Within r2SCAN molecular dynamics, the recoil ejection of Pd from the surface of pristine palladium (100) surface (kick along the outward normal to the Pd atom, which has 8 Pd-Pd bonds to the surface and is outermost, 1.21 nm² cell at 0 K, one trajectory after a recoil of 5.426 eV) is found to have a local magnetic moment in the atomic spheres of the Pd at 16.84 fs of 0.14 Bohr magnetons, a local magnetic moment in the atomic spheres of the Pd at 35.42 fs of 0.16 Bohr magnetons, a local magnetic moment in the atomic spheres of the Pd at 52.36 fs of 0.22 Bohr magnetons, a local magnetic moment in the atomic spheres of the Pd at 75.34 fs of 0.23 Bohr magnetons, a local magnetic moment in the atomic spheres of the Pd at 102.78 fs of 0.21 Bohr magnetons and a local magnetic moment in the atomic spheres of the Pd at 130.54 fs of 0.19 Bohr magnetons.